Calculated properties

V_O filled by two H in low-density amorphous InGaZnO₄ (mass density 4.75 g/cm³) (site average) was studied in HSE06 + transition-state theory with r2SCAN prefactors (remark: a learned potential made the glass; not checked against measurements), where its log10 k_hop(100 °C) in s⁻¹, minimum-E_a H migration between metal cations, defect charge 0 equals 4.3, its log10 k_hop(250 °C) in s⁻¹, minimum-E_a H migration between metal cations, defect charge 0 equals 6.8 and its log10 k_hop(400 °C) in s⁻¹, minimum-E_a H migration between metal cations, defect charge 0 equals 8.1.